{"compound": "La₂Pd₂Pb", "space_group": "P4/mbm, tetragonal", "system": "Al replacing Pb, sublattice concentration 1/6", "method": "GAM", "remark": "doubtful: it includes the strain energy of another functional's geometry", "substitution energy E_sub [eV]": 0.77}
{"compound": "YSc4GaN6", "space_group": "P2/m", "system": "C substituting for N (site 4 of 4), 1 in 12", "method": "SevenNet-l3i5+D3(BJ) (machine-learned potential)", "substitution energy E_sub [eV]": 3.46}